compound; space group; case; theory; cohesive energy [eV atom⁻¹]; expt.
wurtzite MgTe; P63mc; on the r2SCAN+rVV10 structure; RPA; 2.90; MgTe (phase not stated): cohesive energy = 132 kcal/mol (four-coordinate structure)
PbCl2-type barium iodide; -; after r2SCAN+rVV10 structural relaxation; AFQMC; 3.68; cohesive energy = 237 kcal/mol
HfAu; P4/nmm; -; r2SCAN; 5.48; -
wurtzite GaN; P63mc; on the r2SCAN structure; AFQMC; 4.61; cohesive energy = 203 kcal/mol (wurtzite)